amorphous InGaZnO4 (cooled at 270 K/ps), O atom (bonded to 2 In and 1 Ga at 1.92 to 2.12 Å), defect-free, quenched sample 8
functional: LAK on r2SCAN geometries
remark: such values missed their lab check; a learned potential made the glass
oxygen-17 quadrupolar coupling C_Q: 5.11 MHz